According to HSE06, the (101) facet of tetragonal TiCuSn4 (P4/mcc, #124) (4.2 Å thin film) has a density of states within about 0.2 eV of the Fermi level of 0.385 states/eV per atom.
At the PBEsol level, Cd5S3Se2 (Immm) shows a density of states within about 0.2 eV of the Fermi level of 0.199 states/eV per atom.
According to v2-sregTM, trigonal Mo2PtC (P-3m1, #164) has a density of states within about 0.2 eV of the Fermi level of 0.731 states/eV per atom and a mean Fermi velocity of 4.258 10⁵ m/s.
According to mBEEF, the (100) facet of tetragonal SrScHfPt2 (I-4m2, #119) (9.1 Å thin film) has a density of states within about 0.2 eV of the Fermi level of 1.094 states/eV per atom.
According to r2SCAN+SOC, the (010) facet of monoclinic Pd3Au4Cu (C2/m, #12) (4.0 Å thin film) has a density of states within about 0.2 eV of the Fermi level of 0.635 states/eV per atom.
At the HSE12s level, the (100) surface of CaCo2BP (I4mm) (3.6 Å film) shows a density of states within about 0.2 eV of the Fermi level of 0.376 states/eV per atom.
According to r2SCAN, tetragonal CaPt2Ga2 (P4/nmm, #129) has a density of states within about 0.2 eV of the Fermi level of 0.418 states/eV per atom.
At the r2SCAN+SOC level, hexagonal Nb2CN (P63/mmc, #194) shows a density of states within about 0.2 eV of the Fermi level of 0.355 states/eV per atom.